Y6Bi2SbTe3 (#12) by r2SCAN+rVV10 => DOS(E_F) 0.39 per eV per atom
Ce2CoRu3 (#166) by r²SCAN => DOS(E_F) 1.07 per eV per atom
Ba8In3Ga2 (Cmmm) by r²SCAN => DOS(E_F) 0.79 per eV per atom
Y3Pd2PtIn3 (P-62m) by r²SCAN => DOS(E_F) 0.90 per eV per atom
Ba7Al3N2 (#10) by r²SCAN => DOS(E_F) 0.37 per eV per atom
AuNb8Se20 (C2/m) by r2SCAN+rVV10 => DOS(E_F) 0.32 per eV per atom
Zr3NiPd3As4 (#6) by r²SCAN => DOS(E_F) 0.14 per eV per atom
SrYNi2Si4 (#38) by r²SCAN => DOS(E_F) 0.35 per eV per atom
BaSn6Te8 (P-3) by r2SCAN+rVV10 => DOS(E_F) 0.47 per eV per atom
La2AuAs (Cmcm) by r2SCAN+rVV10 => DOS(E_F) 0.59 per eV per atom
Sr3La3Si4 (#38) by r²SCAN => DOS(E_F) 0.23 per eV per atom
CaGdPt2 (#123) by r²SCAN => DOS(E_F) 0.38 per eV per atom